amorphous HfO2 with 6.7 OH per nm², reaction O-[C2H6ClSi]* + HfCl4 → O-HfCl3* + [C2H6ClSi]Cl at a full inhibitor layer of dichlorodimethylsilane (bound by SiMe2Cl2 + H* → SiC2H6Cl* + HCl; 3.3 per nm²), less one molecule per cell,, 1.19 nm² cell | rev-vdW-DF2//r²SCAN+rVV10 (remark: not checked against measurements; an unconfirmed saddle; one patch of a glass that a learned potential made) | apparent activation energy relative to the separated reactants: 0.80 eV | activation barrier from the adsorbed state: 1.68 eV